First-principles data

subsurface interstitial H under the stepped Mo(321) surface, the most weakly bound atom of an adsorbed layer of 10.8 H atoms/nm² (6 per cell), with the others left on the surface, most stable site 2.15 to 4.3 Å deep by RPBE on rescaled rev-vdW-DF2 geometries (remark: the same calculation in rev-vdW-DF2 missed its lab check on pure metals) → energy relative to H on the surface 1.21 eV
In-Zn-O in the amorphous phase (In:Zn at. ratio 1:1), O atom (bonded to 2 In and 2 Zn; 2.98 Å from the defect) at an O vacancy (charge 0; the missing O was bonded to 2 In and 1 Zn; nearest metals In at 1.7 Å, Zn at 1.7 Å, In at 1.8 Å, Zn at 3.4 Å and Zn at 3.5 Å) by LAK on r2SCAN geometries (remark: such values missed their lab check; a learned potential made the glass) → quadrupole coupling C_Q of ¹⁷O 1.42 MHz
titanium trialuminide (I4/mmm, No. 139), vacancy-mediated Ga diffusion, substituting for Al, as a complex with a vacant Al site by PBEsol on r2SCAN geometries (remark: the same calculation in r2SCAN missed its lab check; an upper bound) → activation energy of diffusion at a fixed vacancy concentration 0.80 eV
splitting of surface-bound SiClN(C(CH3)(NCH(CH3)2))(CH(CH3)2) into surface-bound SiCl and N,N'-diisopropylacetamidinate fragments on the Si-terminated (111) face of CoSi2, iPr-amd: N,N'-diisopropylacetamidinate by rev-vdW-DF2 (remark: not checked against measurements) → reaction energy (each species adsorbed separately) 0.09 eV
a-InGaZnO (In:Ga:Zn = 4:2:3), O atom (of a hydroxyl; neighbours Zn at 2.02 Å (which has 5 O), Zn at 2.03 Å (4 O), In at 2.45 Å (6 O); H at 0.973 Å; 0.97 Å from the defect) at interstitial H (charge +1; as a hydroxyl; nearest metals Zn at 2.4 Å, In at 2.5 Å, Zn at 2.5 Å, In at 2.6 Å and In at 2.6 Å), 1 eV smearing, energy calibration from the experimental ZnO peak position by r2SCAN with half a core hole (remark: such values missed their lab check; a learned potential made the glass) → onset of the O K-edge absorption (where the cross-section reaches 0.25 Mb) 533.61 eV, centroid of the O K-edge absorption (over 528 to 548 eV) 539.93 eV, peak energy of the O K-edge absorption (1st of 2 peaks) 536.0 eV, peak energy of the O K-edge absorption (2nd of 2 peaks) 538.0 eV
gas-phase DEA reaction SnH2(CO) + e⁻ → SnH(CO) + H⁻ by ωB97M-V//ωB97X-D3(BJ) (remark: not checked against measurements) → thermochemical threshold energy at 0 K 1.82 eV
wurtzite AlN alloyed with Ca and Ta at 16.7% and 8.33% of the cation sites, respectively, zero stress, single Al36Ca8Ta4N48 SQS, lowest-energy unconstrained switching path found, 48 f.u. reversed by r²SCAN (remark: not checked against measurements) → switching barrier 67.8 meV per formula unit
isolated system of one neutral krypton atom and one neutral palladium atom, screened-to-unscreened ratio of the internuclear potential, for the lowest state found by scalar-relativistic r2SCAN (remark: not checked against measurements) → screening function (1.3 Å apart) 0.00258, screening function (1.4 Å apart) 0.00178, screening function (1.5 Å apart) 0.00121, screening function (1.6 Å apart) 0.000806, screening function (1.8 Å apart) 0.000323, screening function (2 Å apart) 9.88e-05
oxygen vacancy near the a-HfO2/a-InGa3Zn2O8 interface, distance to interface 1 = 4.1 Å, in a-InGa3Zn2O8, nearest neighbors 1 × Ga, 2 × In by r²SCAN (remark: one site in one model; shallow levels aren't counted; a nearby site is lower; a lower structure may be missing) → stable charge across the gap of amorphous InGa3Zn2O8 2 e
Mg-doped tetragonal (P42/nmc) Hf0.5Zr0.5O2 with Mg on 6.25% of cation sites and compensating vacancies on 3.12% of O sites, coherent with the (001) plane of the polar phase at 0% biaxial strain, in its own most stable orientation, one SQS supercell (Hf15Zr15Mg2O62) by r2SCAN+rVV10 (remark: not checked against measurements; the tetragonal cell is distorted, and is tetragonal only on average) → mean optical permittivity 4.77
Al on Ga's site with added H near the interface of amorphous Al2O3 on amorphous InGaZnO4, 0.4 Å into the amorphous InGaZnO4 from interface 1 by r²SCAN (remark: one site in one model; includes a wider rearrangement of the stack; not checked against measurements) → binding energy (positive if bound) relative to interstitial H 4.7 Å into the amorphous InGaZnO4 (Fermi level at the VBM of amorphous InGaZnO4) 0.21 eV, binding energy (positive if bound) relative to interstitial H 4.7 Å into the amorphous InGaZnO4 (Fermi level at mid-gap of amorphous InGaZnO4) 0.21 eV, binding energy (positive if bound) relative to interstitial H 4.7 Å into the amorphous InGaZnO4 (Fermi level at the CBM of amorphous InGaZnO4) 0.21 eV
InGaZnO4 quenched into the amorphous state at 270 K ps⁻¹, O atom (neighbours Ga at 1.80 Å (which has 4 O), In at 2.05 Å (5 O), In at 2.21 Å (5 O); 3.08 Å from the defect) at interstitial H (charge -1; as H on metal; nearest metals In at 1.8 Å, In at 2.8 Å, Zn at 3.1 Å, Ga at 3.1 Å and Zn at 3.3 Å) by LAK on r2SCAN geometries (remark: such values missed their lab check; a learned potential made the glass; usually not the lowest form at this charge) → quadrupole coupling C_Q of ¹⁷O 4.99 MHz, field-gradient asymmetry η 0.54
breakup of the free negative ion LaCl2⁻ into LaCl and Cl⁻ fragments by ωB97M-V//ωB97X-D3(BJ) (remark: not checked against measurements; a ground state's spin is unsure; spin-contaminated) → dissociation energy at 0 K 2.88 eV
Ge–H bond scission by OH⁻(aq) in the GeH(GeH3)2-H cluster model of germanium, 3 more waters included explicitly, 1 mol dm⁻³ etchant, proceeds directly with no adduct by LC-ωPBE-D3(BJ)/SMD//B3LYP-D4 (remark: this method missed its lab check) → Gibbs energy of the reactant complex relative to the separated reactants (25 °C) 34.3 kJ/mol, Gibbs energy of the intermediate relative to the separated reactants (with the bond broken and a new group on the center, 25 °C) 121.2 kJ/mol, Gibbs energy of the second transition state relative to the separated reactants (H transfer, 25 °C) 126.1 kJ/mol, Gibbs energy of the product complex relative to the separated reactants (25 °C) 24.7 kJ/mol
an isolated pair of neutral Cu and Kr atoms, lowest electronic state found, positive if the Kr end is positive by scalar-relativistic r2SCAN → dipole moment (0.25 Å apart) 6.42 D, dipole moment (0.3 Å apart) 2.94 D, dipole moment (0.35 Å apart) 3.01 D, dipole moment (0.4 Å apart) 2.89 D, dipole moment (0.45 Å apart) 3.94 D, dipole moment (0.5 Å apart) 1.90 D
anion dissociation (ReCl4⁻ → ReCl3⁻ + Cl, gas phase) by ωB97M-V//ωB97X-D3(BJ) (remark: not checked against measurements; a ground state's spin is unsure) → dissociation energy at 0 K 4.35 eV
scission of a ring bond in cyclo[CCCHCHCHCH]*, yielding CCHCHCHCHC*, on Ru(10-11) by rev-vdW-DF2 (remark: not checked against measurements) → reaction energy (each species adsorbed separately) -0.62 eV
CC(CF3)O on the (211) surface of rhodium by rev-vdW-DF2 → shortest bond from adsorbate C to surface Rh 1.99 Å, shortest bond from adsorbate O to surface Rh 2.08 Å, longest C-C bond length within the adsorbate 1.53 Å, C-O bond length within the adsorbate 1.34 Å, longest C-F bond length within the adsorbate 1.36 Å
wurtzite GaN alloyed with Mg and Nb at 4.17% and 2.08% of the cation sites, respectively, stress-free, Ga45Mg2NbN48 SQS supercell, one configuration by LDA (remark: not checked against measurements) → longitudinal sound speed along c at open circuit 7.96 km/s
the gas-phase dissociative ionization e⁻ + GaMe2(CF3) → GaMe(CF3)⁺ + CH3 + 2 e⁻ by ωB97M-V//ωB97X-D3(BJ) (remark: not checked against measurements) → thermochemical threshold energy at 0 K 10.27 eV
wurtzite AlN with Ca on 8.33% of the cation sites and Hf on 8.33% of the cation sites, (0001) film at +3% biaxial strain, one quasi-random Al40Ca4Hf4N48 cell by LDA (remark: not checked against measurements) → longitudinal sound speed along c at open circuit 8.17 km/s
bare Co(0001), ordered monolayer of the carboxylic acid C5H10O2 (R-COOH → RCOO* + ½ H2, R = butyl), 3.81 molecules per nm², 1 per cell by rev-vdW-DF2 (remark: not checked against measurements) → reaction energy per molecule (from the uncoated surface and the gas, negative if favourable) -1.30 eV, reaction energy per area (from the uncoated surface and the gas, negative if favourable) -5.0 eV/nm², work function of the uncoated surface 5.23 eV
amorphous In-Zn-O (In:Zn = 1:2) containing one interstitial H2 molecule, void-adjacent site average by HSE06 (relaxed in HSE06) (remark: a learned potential made the glass; not checked against measurements) → lowest single-hop barrier (charge 0, from H2 to one H on metal and a hydroxyl) 0.40 eV, lowest single-hop barrier (charge 0, H2 moves to another place) 1.12 eV
rearranged form of bare C54-TiSi2(001), after adsorbing 15.3 Cl per nm², simulation cell with a 1.57 nm² cross-section parallel to the surface by RPBE//r2SCAN+rVV10 (remark: a rebuilt layer, which a real surface needn't reach) → work function 5.48 eV, change in work function from the unmodified surface 1.18 eV